First-principles data

With r2SCAN+rVV10//rev-vdW-DF2, we obtain for the reaction CpH* → (Cp)* + H* on Al/Cu-terminated η2-CuAl(001) (axes b < c < a) (remark: the same calculation in rev-vdW-DF2 missed its lab check) an E<sub>a</sub> from the adsorbed reactant of 0.97 eV and an apparent activation energy relative to the gas-phase reactant of -0.76 eV.

With RPBE//rev-vdW-DF2, we obtain for the elementary reaction Ti(CH<sub>3</sub>)Cl<sub>3</sub>* → Ti(CH<sub>3</sub>)Cl<sub>2</sub>* + Cl* on the Si-terminated (111) surface of C54-phase TiSi<sub>2</sub> at a preadsorbed Ti coverage of 17.6 nm⁻² (1.36 nm² cell) (remark: the program warned about an electronic state; it may split as it lands) an E<sub>a</sub> from the adsorbed reactant of 0.06 eV.

With rev-vdW-DF2, we obtain for the reaction AlH2F* → AlHF* + H* on Al-terminated D023-ZrAl3(110) (remark: this method missed its lab check) an E<sub>a</sub> from the adsorbed reactant of 0.27 eV and an apparent activation energy relative to the gas-phase reactant of -1.78 eV.

Calculations on the reaction Ru(dmbd)(CO)3* → Ru(CH3C(CH)C(CH2)CH3)(CO)3* + H* on Ru(0001) precovered with 7.5 NH per nm² (1.59 nm² cell, dmbd: 2,3-dimethylbutadiene) with rev-vdW-DF2 (remark: this method missed its lab check on clean surfaces' barriers; a ligand is bound by another atom than usual; the layer has a lower arrangement that the search missed) yield an E<sub>a</sub> from the adsorbed reactant of 1.07 eV.

Calculations on AlH<sub>3</sub>(N(CH<sub>3</sub>)<sub>3</sub>)* → AlH<sub>3</sub>* + N(CH<sub>3</sub>)<sub>3</sub>* on Mo(110) precovered with 8.0 Cl per nm² (1.12 nm² cell) with optB88-vdW//rev-vdW-DF2 (remark: the same calculation in rev-vdW-DF2 missed its lab check on clean surfaces' barriers; the layer rearranges into a higher form than its reference, and a lower one may exist; it may split as it lands; the barrier may be too high, as the path starts above the reactants' lowest state; only an estimate, as no saddle converged) yield an E<sub>a</sub> from the adsorbed reactant of 2.24 eV.

Calculations on CH<sub>3</sub>OH* → CH<sub>3</sub>O* + H* on Ir(111) with 2.5 nm⁻² of preadsorbed N,N'-dimethylacetamidinate (1.61 nm² cell, Me-amd: N,N'-dimethylacetamidinate) with r2SCAN+rVV10//rev-vdW-DF2 (remark: the same calculation in rev-vdW-DF2 missed its lab check on clean surfaces' barriers) yield an E<sub>a</sub> from the adsorbed reactant of 0.62 eV and a reverse reaction barrier with respect to separately adsorbed products of 0.66 eV.

Calculations on surface scission of the Co–CH<sub>3</sub>CH(CH<sub>3</sub>)NCHCNCH(CH<sub>3</sub>)CH<sub>3</sub> bond, Co(CH<sub>3</sub>CH(CH<sub>3</sub>)NCHCNCH(CH<sub>3</sub>)CH<sub>3</sub>)* → Co* + CH<sub>3</sub>CH(CH<sub>3</sub>)NCHCNCH(CH<sub>3</sub>)CH<sub>3</sub>*, on CoSi<sub>2</sub>(110) with mixed Co/Si termination with rev-vdW-DF2 (remark: this method missed its lab check; an earlier saddle may be higher) yield an E<sub>a</sub> from the adsorbed reactant of 0.23 eV.

With rev-vdW-DF2, we obtain for the reaction Al(C2H5)(dmap)* → Al(C2H5)* + dmap* on Al/Cu-terminated θ-CuAl2(101) (dmap: 1-dimethylamino-2-propoxide) (remark: this method missed its lab check) an E<sub>a</sub> from the adsorbed reactant of 1.45 eV.